* (111) face of silicon with F at a coverage of 2.6 nm⁻² substituting for H in an original termination of one H per outermost atom, recoil ejection of F from the surface, kick along the outward normal to the F atom, which has 1 F-Si bond to the surface and is outermost, 1.15 nm² cell at 0 K: r²SCAN (remark: Bader's method divides the host's own bonds unreliably) pre-recoil average Bader net charge of the silicon atoms bonded to it 0.68 e
* 4H-SiC(0001), with one OH on each top Si atom, recoil ejection of OH from the surface, kick along the outward normal to the group OH as a whole, which has 1 O-Si bond to the surface and whose O lies 0.41 Å below the highest atom, 0.98 nm² cell at 0 K: r²SCAN (remark: Bader's method divides the host's own bonds unreliably) pre-recoil average Bader net charge of the silicon atoms bonded to it 2.86 e
* (100) face of Si0.5Ge0.5, 2×1 reconstructed and covered with one hydrogen per dimer atom, after gaining 0.8 HCl units per square nanometer, recoil ejection of Cl from the surface, kick along the outward normal to the Cl atom, which has 1 Cl-Si bond to the surface and is outermost, 1.22 nm² cell at 0 K: r²SCAN (remark: Bader's method divides the host's own bonds unreliably) pre-recoil average Bader net charge of the silicon atoms bonded to it 0.80 e